{"formula": "N2H4(ads) → NH2NH(ads) + H(ads) on Ir(211) at a CH2CHCH2 precoverage of 1.8 nm⁻²", "case": "1.09 nm² cell", "xc": "harmonic transition-state theory on r2SCAN+rVV10//rev-vdW-DF2", "remark": "the same calculation in rev-vdW-DF2 missed its lab check on clean surfaces' barriers; any barrier to entering the layer is left out", "log10 of the unblocked reaction probability per gas-surface encounter at 300 °C (no blocking by the layer)": 0.0}
{"formula": "the reaction HCOOH* → COOH* + H* on Mo(321) precovered with 7.2 Cl per nm²", "case": "1.11 nm² cell", "xc": "harmonic transition-state theory on rev-vdW-DF2", "remark": "this method missed its lab check on clean surfaces' barriers; the barrier may be too high, as the path starts above the reactants' lowest state; any barrier to entering the layer is left out", "log10 of the unblocked reaction probability per gas-surface encounter at 300 °C (no blocking by the layer)": -0.8}
{"formula": "reaction Rh(MeCp)(chd)* → Rh(MeCp)* + chd* on Rh(100)", "case": "chd: 1,3-cyclohexadiene", "xc": "harmonic transition-state theory on rev-vdW-DF2", "remark": "this method missed its lab check on barriers; the path may rise further; only an estimate, as no saddle converged", "log₁₀ of the surface reaction probability per collision from the gas phase at 300 °C": 0.0}
{"formula": "HCOOH* → CHOH* + O* step on ruthenium(10-15) carrying 1.2 preadsorbed 1,3-cyclohexadiene (chd) molecules per nm²", "case": "1.69 nm² cell, chd: 1,3-cyclohexadiene", "xc": "harmonic transition-state theory on rev-vdW-DF2", "remark": "this method missed its lab check on clean surfaces' barriers; any barrier to entering the layer is left out", "log10 of the unblocked reaction probability per gas-surface encounter at 300 °C (no blocking by the layer)": -0.4}